## monoclinic hafnium oxide (space group P21/c), Y_{Hf}–Nb_{Hf} pair, charge +1, spin 1/2, about C1 symmetry, nucleus: Hf with 7 O at 2.06 to 2.18 Å, 2.16 Å from the atom with the most spin
HSE results
remark: the isotropic part lacks core polarization
¹⁷⁷Hf isotropic hyperfine parameter a_iso: -17.3 MHz
dipolar ¹⁷⁷Hf hyperfine coupling constant T (A∥ = a_iso + 2T): -0.70 MHz